Computed values

MACE-MPA-0 (machine-learned potential) gives AlCuNi (space group I4mm, No. 107) (remark: without LO-TO splitting) a highest-frequency Γ mode without LO–TO splitting of 291 cm-1.